Computed values

C10H24Cu2N4O8 in P-1 by DFT-LDA (remark: not the ground state; doubtful) -> mean electron effective mass 2.42 m_e
ordered ZnS0.5Te0.5 in I-42d by evGW0@PBEsol -> calculated smallest direct gap 2.770 eV
Au4Sc4TeSe7 in Pm by GGA-PBEsol -> mean distance from the Sc site to its 4 nearest neighbours 2.634 Å
nickel molybdenum chloride (NiMoCl6) in R-3 by WC (remark: doubtful: it includes the strain energy of another functional's geometry) -> formation energy -0.78 eV/atom
ordered Hf0.5Ti0.5Zr2Ga2 in P4/m by rVV10 (remark: doubtful: it includes the strain energy of another functional's geometry) -> formation energy -0.46 eV/atom
C10H18Br2N4S2Sn in P-1, -1.2% uniaxial strain along [010] by HISS (remark: doubtful: the cell's symmetry or starting geometry may have kept it from a lower structure) -> calculated smallest direct gap 4.930 eV, hole mass (harmonic mean over directions) 2.642 m_e
NiPtAgCuAl4 in Pmm2 by DFT-LDA -> density of states within about 0.2 eV of the Fermi level 0.273 states/eV per atom
V6NO in R-3 by HSE06 hybrid DFT -> volume 11.0 Å³/atom